Simulation summary

When the gas-phase reaction Al(CH3CH(CH2)CH3)2(iPr-amd) → Al(CH3CH(CH2)CH3)(iPr-amd)(CH3) + CH3CHCH2 (iPr-amd: N,N'-diisopropylacetamidinate) is calculated with PBE0-D3(BJ), the abs(ν_imag) at the TS is 423 cm-1, the C–C distance at the transition state (breaking bond) is 2.222 Å, the Al-C bond length in the transition state (breaking bond) is 2.075 Å and the Al-C bond length in the transition state (forming bond) is 2.225 Å.
When a Zn atom (bonded to 3 O; 2.52 Å from the defect) at interstitial H (charge -1; as a hydroxyl; nearest metals Zn at 2.5 Å, Zn at 2.5 Å, Zn at 3.2 Å, Ga at 3.6 Å and In at 3.6 Å) in low-density amorphous structure of InGaZnO₄ at 4.75 grams per cubic centimetre is calculated with DFT-r2SCAN (remark: not checked against measurements; a learned potential made the glass; metals trap two of the electrons, and in HSE06 such forms are almost never as stable as charge +1; without the cell's charged background, about 0.2 eV higher per unit of positive charge; with the core hole its sign may differ), the Zn 1s XPS binding energy shift (initial-state approximation) referenced to the mean of all Zn sites in the defect-free film is 0.11 eV and the Zn 1s binding energy shift in the initial-state approximation, relative to the same atom without the defect is -0.13 eV.
When the gas-phase dissociative ionization e⁻ + ZnEt(NMe2) → ZnEt⁺ + NMe2 + 2 e⁻ is calculated with CCSD(T)//ωB97X-D3(BJ) (remark: not checked against measurements), the thermochemical threshold at 0 K is 10.09 eV.
When the gas-phase protolysis WH2Cp2 + HCl → WHCp2Cl + H2 is calculated with transition-state theory with Eckart tunneling on PBE0-D3(BJ)//ωB97X-D3(BJ) (remark: the same calculation in ωB97M-V missed its lab check on rates), the log10 k_HPL at 100 °C (k in cm³/molecule/s) is -29.0, the log10 k_HPL at 200 °C (k in cm³/molecule/s) is -25.5, the log10 k_HPL at 300 °C (k in cm³/molecule/s) is -23.2 and the log10 k_HPL at 400 °C (k in cm³/molecule/s) is -21.6.
We ran ωB97M-V//r2SCAN+rVV10 with a CCSD(T) cluster correction on the reaction GeH3* → GeH* + H2(g) (elimination from an adsorbed fragment; the group's H leaves with one of its own H atoms) at two bonded surface atoms (Ge-GeH3 and Ge-H) on otherwise H-passivated Si(110) surface (1.25 nm² surface cell) (remark: not checked against measurements; a higher saddle may lie on the way; the saddle covers only part of the step; the surface rearranged as it relaxed) and found that its activation energy E_a is 1.93 eV and its reverse activation energy from the adsorbed products is 0.46 eV.
We ran DFT-r2SCAN on hexagonal NiRhP (P6̄2m, No. 189) and found that its lattice parameter a is 5.923 Å and its c-axis lattice parameter is 3.505 Å.
When a Ga atom (bonded to 4 O at 1.86 to 1.92 Å) in amorphous phase of In-Ga-Zn-O with 2:2:1 cation stoichiometry (quenched structure 1, no defects) is calculated with DFT-r2SCAN (remark: such values missed their lab check; a learned potential made the glass; the sign means little, as η is near 1), the C_Q(⁷¹Ga) is -14.3 MHz and the η_Q is 0.97.
We ran r2SCAN + Boltzmann transport with a constant mean free path on hexagonal NbAu₂ (P6/mmm, No. 191) (relaxed using the r2SCAN functional) (remark: this method missed its lab check; the lattice has imaginary phonons at 295 K in one or more functionals; so anisotropic that a polycrystal's value can lie far from the mean) and found that its apparent carrier concentration from the magnitude of the mean Hall coefficient at 295 K is 1.45 ×10²² cm⁻³ and its carrier Hall mobility normalised to a mean free path of 1 nm at 295 K is 2.48 cm²/(V s).
When the reaction Si-CH3 + CH3OH → Si-OCH3 + CH4 of one molecule with one Si-CH3 bond in Si₃₆N₂₂C₂₈H₅₄ model of a-SiCN:H at 39 at% H (a single 1.87 Å bond, picked for its low TS energy, between the attacked Si (bound to 2 N, 2 C) and the leaving C (bound to 3 H, 1 Si, angles to the bond 109°, 110°, 114°)) is calculated with transition-state theory on r2SCAN+rVV10 (remark: not checked against measurements; the glass is a bond-switching model; no tunnelling or back reaction), the log10 prefactor (s⁻¹, incl. ZPE term, 25 °C) is 14.6, the log10 of the first-order rate constant in s⁻¹ at 400 °C for a molecule adjacent to the bond is 1.5, the log10 of the rate in s⁻¹, normalized per bond, at the equilibrium gas loading for 1 bar and 400 °C is -4.9, the log10 prefactor (s⁻¹, incl. ZPE term, 400 °C) is 13.8, the log10 of the first-order rate constant in s⁻¹ at 900 °C for a molecule adjacent to the bond is 6.5 and the log10 of the rate in s⁻¹, normalized per bond, at the equilibrium gas loading for 1 bar and 900 °C is -0.8.
When the reaction EtOH → C2H5O* + H* (by C-H scission; EtOH = ethanol) on bare Pt(111) (1.07 nm² cell, gas at 10 Pa) is calculated with transition-state theory on rev-vdW-DF2//r2SCAN+rVV10 (remark: this method missed its lab check on sticking probabilities; assumes that the H is carried off; its electronic state is in doubt), the log10 of the net turnover frequency in s⁻¹ at 150 °C, neglecting competing reactions is 2.5, the log10 of the net turnover frequency in s⁻¹ at 250 °C, neglecting competing reactions is 2.2, the log10 of the net turnover frequency in s⁻¹ at 350 °C, neglecting competing reactions is 2.1 and the log10 of the net turnover frequency in s⁻¹ at 450 °C, neglecting competing reactions is 2.0.
When L11 PtCu (R-3m) (r2SCAN structure) is calculated with PBEsol + Boltzmann transport with a constant relaxation time (remark: the same calculation in r2SCAN missed its lab check on Hall coefficients for a constant mean free path; the mean Hall coefficient's sign depends on the scattering that is assumed; so anisotropic that a polycrystal's value can lie far from the mean), the 295 K ordinary Hall coeff. (low field, B along a, − for electrons, + for holes) is -0.074 ×10⁻¹⁰ m³/C, the low-field ordinary Hall coefficient R_H at 295 K for B ∥ c is 1.24 ×10⁻¹⁰ m³/C and the orientation-averaged normal Hall coefficient at 295 K (low field, negative for n-type conduction) is 0.363 ×10⁻¹⁰ m³/C.
We ran DD-RSH-CAM on Siᵢ in monoclinic ZrO₂ (remark: a lower state may be missing; this method missed its lab check) and found that its ε(4+/2+) − E_v is 4.12 eV, its E_c − ε(4+/2+) is 2.17 eV, its ε(2+/0) − E_v is 5.35 eV and its E_c − ε(2+/0) is 0.94 eV.
When the reaction O-H* + TiI4 → O-TiI3* + HI on amorphous SiO₂ with 4.1×10¹⁴ OH/cm² (surface cell area 1.45 nm², p = 10 Pa) is calculated with transition-state theory on rev-vdW-DF2//r2SCAN+rVV10 (remark: not checked against measurements; one patch of a glass that a learned potential made; the slab has a lower form), the Arrhenius activation energy for product desorption into the gas phase at 250 °C is 0.13 eV and the log10 k_des (k_des in s⁻¹) for the gaseous product at 250 °C is 13.0.
When Vac_O in m-HfO₂ (lowest-energy structure taken separately for each charge) is calculated with DFT-HSE06 (remark: not checked against measurements), the ε(2+/+) − E_v is 3.65 eV, the d(E_T − E_V)/dp, +2/+1 level is -13 meV/GPa and the pressure coefficient of E_C − ε(+2/+1) is 13 meV/GPa.
When a Hf atom (bonded to 7 O at 2.01 to 2.30 Å; 5.2 Å into the amorphous HfO2 from the electrode's outer plane) in a stack of amorphous HfO₂ MIM capacitor with Ru(0001) electrodes is calculated with LAK ΔSCF on r2SCAN geometries (remark: atoms' shifts narrowly missed their lab check; one small model of the interface; the stack has a lower, rebuilt form; the oxide's binding energies are probably too high), the Hf 4f chemical shift with respect to HfF₄ vapour (solid's binding energy from the Fermi level, vapour's from the vacuum level) is -9.09 eV.
We ran ωB97M-V/C-PCM//B3LYP-D4 on the reaction of SiH₃-OH with HF in water that breaks the Si-O bond (3 additional explicit water molecules, 1 M etchant, associative mechanism) (remark: this method missed its lab check; in ωB97M-V/SMD it lies below a neighboring minimum, so is no barrier from that side) and found that its free energy of activation from the separated reactants to the first transition state at 25 °C (Si–F bond formation with 2 hydrogen transfers) is 59.6 kJ/mol and its Gibbs free energy of TS2 (2 H transfers) relative to the separated reactants at 25 °C is 58.4 kJ/mol.
We ran r2SCAN+rVV10//rev-vdW-DF2 on the reaction Al(C₂H₅)₂* + TaI₅* → Al(C₂H₅)₂I* + TaI₄* on the Al-terminated Al₃Ta(110) surface (remark: the same calculation in rev-vdW-DF2 missed its lab check; a lower minimum lies just before the saddle; further bonds break past the saddle; the top lies below the separated reactants or products) and found that its barrier height from the separately adsorbed reactants is -0.27 eV.
When AlH₃Br* dissociation to AlH₃* + Br* at the (110) surface of tungsten is calculated with harmonic transition-state theory on rev-vdW-DF2 (remark: this method missed its lab check on barriers), the log10 k_fwd (s⁻¹) at 200 °C is 7.2, the log10 k_fwd (s⁻¹) at 300 °C is 8.0, the log10 k_fwd (s⁻¹) at 400 °C is 8.6 and the log10 of the reverse rate coefficient in s⁻¹ per surface site at 300 °C, for unit coverages of the reacting species is 5.5.
We ran r2SCAN+rVV10 on Ce-doped Pca21 HfO₂, 12.5% of cation sites, with (010)-layered dopants occupying adjacent cation planes in sequence (homogeneous switching, Pca2_1 → Pbcm → Pca2_1 with O crossing the cation planes, stress-free Hf₂₈Ce₄O₆₄ cell) (remark: this method missed its lab check; real films switch at far lower fields) and found that its intrinsic coercive field from the maximum slope of the switching path, forward is 15.8 MV/cm and its intrinsic coercive field for backward switching, from the steepest slope of the energy path is 15.8 MV/cm.
We ran rev-vdW-DF2 on H in place of one Cu atom 4.1 Å below the Cu(111) surface (H sits at the side of the vacancy, whose formation is included) (remark: this method missed its lab check on pure metals) and found that its substitution energy (H taken from gaseous ½ H2, Cu returned to solid Cu) is 1.29 eV.
We ran DFT-r2SCAN on an O atom (bonded to 2 In and 2 Zn; to 1 In and 3 Zn without the defect; 2.70 Å from the defect) at an O vacancy (charge +2; the missing O was bonded to 2 In, 1 Ga and 1 Zn; nearest metals In at 1.9 Å, Zn at 2.0 Å, Ga at 2.4 Å, In at 2.6 Å and Zn at 3.2 Å) in amorphous phase of In-Ga-Zn-O with 1:1:4 cation stoichiometry (remark: such values missed their lab check; a learned potential made the glass; the sign means little, as η is near 1) and found that its electric quadrupole coupling constant C_Q of the O-17 nucleus is -2.55 MHz and its η_Q is 0.95.
When an In atom (bonded to 6 O at 2.09 to 2.29 Å) in amorphous In2O3 (defect-free, quenched sample 3) is calculated with HSE06 on r2SCAN geometries (remark: such values missed their lab check, which had only other elements; a learned potential made the glass), the ¹¹⁵In nuclear quadrupole coupling constant (C_Q) is -285 MHz.
We ran RPBE-D3//r2SCAN+rVV10 on AlMe2Cl adsorbed on GaAs(100)-(2×2), ending in As dimers with one H each (coverage 0.78 per nm², intact) (remark: not checked against measurements) and found that its adsorption energy relative to ½ [AlMe2Cl]2 is -0.46 eV.
When MoCl5 adsorbed on a full inhibitor layer of aniline (bound by aniline → C6H6N* + ½ H2; 4.3 per nm²), less one molecule per cell, on NiAl(110) (clean surface) (0.92 nm² supercell) is calculated with transition-state theory on rev-vdW-DF2//r2SCAN+rVV10 (remark: not checked against measurements; the inhibitors move aside, over an unknown barrier; with estimated vibrations), the Arrhenius desorption activation energy of the intact molecule at 400 °C is 1.93 eV, the decadic logarithm of the molecular desorption rate constant in s⁻¹ at 250 °C is -0.9, the decadic logarithm of the molecular desorption rate constant in s⁻¹ at 400 °C is 3.3 and the decadic logarithm of the molecular desorption rate constant in s⁻¹ at 550 °C is 5.9.
We ran DFT-r2SCAN on the single-layer Shockley stacking fault, (1,3) in Zhdanov's notation, in the (0001) plane of hexagonal SiC (P6₃mc, No. 186) (4H polytype, stacking in Zhdanov notation, counted towards the silicon face) and found that its normal displacement across the fault (positive for expansion) is 0.001 Å and its −eΔφ across the fault, going toward the cation face (φ = electrostatic potential) is -0.002 eV.
When Cl⁺ fragment ion production via e⁻ + TiCl₄(AsH₃) → TiCl₃(AsH₃) + Cl⁺ + 2e⁻ in the gas phase is calculated with r2SCAN-D4//ωB97X-D3(BJ) (remark: not checked against measurements), the thermochemical threshold at 0 K is 16.73 eV.
When Al-doped 4H-SiC (P6₃mc, 3.0×10²¹ cm⁻³, 6.25% of Si sites substituted) (ordered array of neutral impurities on hexagonal (h) sites, 4 nearest-neighbor C, pure host's r2SCAN lattice, local symmetry 3m, spin-orbit coupling neglected) is calculated with DFT-r2SCAN (remark: not checked against measurements; another form is close in energy, and other methods may prefer it), the change in energy on doping of the lowest level arising from the conduction band edge splitting is 0.083 eV, the spectral weight of the lowest sublevel of the split CBM is 78 %, the energy shift on doping of the second-lowest component of the split conduction band minimum is 0.319 eV and the spectral weight of the second-lowest level of the split conduction band edge is 16 %.
When the reaction Ru(dmbd)(CO)2* → Ru(dmbd)(CO)* + CO* on Ru(10-11) (dmbd: 2,3-dimethylbutadiene) is calculated with rev-vdW-DF2, the Ru-C bond length in the transition state (breaking bond) is 2.33 Å, the TS imaginary mode frequency with a frozen slab (absolute value) is 60 cm-1, the net adsorbate charge at the transition state from Bader analysis is -0.67 e and the ΔE_ZPE‡ for the forward reaction is 0.00 eV.
We ran ωB97M-V//ωB97X-D3(BJ) on the gas-phase reaction ReO₂H⁻ → ReO₂⁻ + H (remark: not checked against measurements) and found that its dissociation energy (T = 0 K) is 3.31 eV.
When the reaction CH2NCH* → CH2NC* + H* on Mo/N-terminated β-Mo2N(001) is calculated with harmonic transition-state theory on RPBE//rev-vdW-DF2 (remark: the program warned about an electronic state), the log10 k_fwd (s⁻¹) at 200 °C is 7.9, the log10 k_fwd (s⁻¹) at 300 °C is 8.9, the log10 k_fwd (s⁻¹) at 400 °C is 9.5 and the log10 of the reverse rate coefficient in s⁻¹ per surface site at 300 °C, for unit coverages of the reacting species is 9.2.
We ran ωB97M(2)//PBE0-D3(BJ) on the gas-phase reaction Al(CH3CH(CH2)CH3)2(Me-amd) → Al(CH3CH(CH2)CH2)(Me-amd) + CH3CH(CH3)CH3 (Me-amd: N,N'-dimethylacetamidinate) (remark: not checked against measurements) and found that its Δ_rH(298 K) is 91.9 kJ/mol.
When Niᵢ in orthorhombic GeSe is calculated with DD-RSH-CAM (remark: a lower state may be missing; a further charge may be stable; this method missed its lab check), the most positive stable charge state is 2 e and the lowest thermodynamically stable charge state is 0.00 e.